Computed values

Pt at the Σ5 (210)[001] symmetric tilt grain boundary in fcc Ir, substituting on the most open Ir site, one solute atom per 0.83 nm² by r2SCAN meta-GGA (remark: this method missed its lab check) -> segregation energy relative to a substitutional site in bulk Ir (negative = favorable segregation) -0.50 eV
interfacial Si in the Ir(111)/N-TaN(0001) coincidence interface (N-terminated TaN, WC structure type), on the most open Ir position, 1 solute per 1.02 nm², 16:13 surface-cell ratio, 13.9° in-plane rotation, TaN under 2.7% and 2.7% strain by r2SCAN meta-GGA (remark: not checked against measurements; an idealized interface, with no sites tried inside the TaN) -> segregation energy relative to a substitutional site in bulk Ir (negative = favorable segregation) -1.26 eV
Ru segregant at the N-terminated Ir(111)/TiN(111) coincidence interface, 1 solute per 1.02 nm², 16:13 surface unit cell match, twist angle 13.9°, TiN strain 0.8% and 0.8% by DFT (PBEsol) (remark: not checked against measurements; an idealized interface, with no sites tried inside the TiN) -> E_seg at the most favorable segregation site, relative to a substitutional site in bulk Ir (negative if bound) -0.49 eV